Calculated properties

* AgAlSeTe in I212121: PET-MAD-S 1.6 (machine-learned potential) E_f -0.6 eV atom⁻¹
* V2AlC in R-3m: WC volume 12 Å3/atom
* AgBS2 in C2/c: rVV10 (remark: without LO-TO splitting) highest phonon wavenumber at q = 0 (without LO–TO splitting) 770 cm^-1
* MoTiSiGe3 in C2, (010) plane strained biaxially by -1.5%: r2SCAN average DOS within approximately ±0.2 eV of the Fermi level 0.325 states/eV per atom, average of the two in-plane principal stresses (tension taken as positive) -5.663 GPa
* layered perovskite Sr2Nb2O7 in Cmc21: BLYP (remark: doubtful: it includes the strain energy of another functional's geometry) E_f -3.1 eV atom⁻¹
* Ba2HfZrP4 in P2/m: BEEF-vdW volume 25 Å3/atom
* YAgS2 in P3m1: PBEsol C13 52.09 GPa, C33 106.9 GPa, C44 9.49 GPa, Poisson's ratio (Voigt–Reuss–Hill average) 0.378, longitudinal sound velocity v_l (polycrystalline) 4.499 km s⁻¹, aggregate shear-wave velocity V_S 1.991 km s⁻¹
* SrHfSb in I4/mmm: HSE06 bulk modulus K 45 GPa